Simulation summary

r2SCAN+rVV10 run on orthorhombic BaSc4ReOsSb [Cmcm] finished: net magnetic moment μ = 0.00 μB/atom
DFT (PBEsol) run on NaSr4B3N6 [Im-3m] finished: net magnetic moment μ = 0.00 μB/atom
r2SCAN+rVV10 run on orthorhombic Ba3AuO4 [Pmma] finished: net magnetic moment μ = 0.00 μB/atom
r2SCAN meta-GGA run on orthorhombic Sc8Al [Cmcm] (remark: the magnetic order is undecided) finished: net magnetic moment μ = 0.10 μB/atom
r2SCAN meta-GGA run on monoclinic CdZnGaAlSbAsS2 [P2_1] finished: net magnetic moment μ = 0.00 μB/atom
r2SCAN meta-GGA run on tetragonal KSr2Ni2Ir4Si4As2 [I4/mmm] finished: net magnetic moment μ = 0.00 μB/atom
r2SCAN meta-GGA run on tetragonal Rb2Ba4Ti2O9 [I4/m] finished: net magnetic moment μ = 0.00 μB/atom
r2SCANh run on triclinic HgCdP8 [P-1] finished: net magnetic moment μ = 0.00 μB/atom
r2SCAN+rVV10 run on triclinic Rb4Mg2S5 [P1] finished: net magnetic moment μ = 0.00 μB/atom
r2SCAN meta-GGA run on tetragonal PdPtAu [P4/nmm] (remark: the magnetic order is undecided) finished: net magnetic moment μ = 0.23 μB/atom
r2SCAN meta-GGA run on cubic antiperovskite Mg3SbN finished: net magnetic moment μ = 0.00 μB/atom
r2SCAN meta-GGA run on triclinic W24N47Br [P1] finished: net magnetic moment μ = 0.00 μB/atom
DFT (PBEsol) run on orthorhombic LaNb3O9 [Pna2_1] finished: net magnetic moment μ = 0.00 μB/atom
SCAN run on rhombohedral Al28SiC20 [R-3] finished: net magnetic moment μ = 0.00 μB/atom
r2SCAN+rVV10 run on hexagonal Sc3Zr2ZnSb3 [P6_3/mcm] (remark: the magnetic order is undecided) finished: net magnetic moment μ = 0.08 μB/atom
r2SCAN+rVV10 run on rhombohedral SrBiSe2 [R-3m] finished: net magnetic moment μ = 0.00 μB/atom